First-principles data

With r²SCAN, we obtain for Sc2ZnAl (Fm-3m) a reflectance (450 nm) of 51 %, a reflectance (550 nm) of 55 %, a reflectance (633 nm) of 59 % and a reflectance (650 nm) of 59 %.